Computed values

[vdW-DF-cx] RuPtP (ruthenium platinum phosphide), (110) slab, about 8 Å thick, with nickel in place of the outermost platinum: density of states within about 0.2 eV of the Fermi level = 0.604 states/eV per atom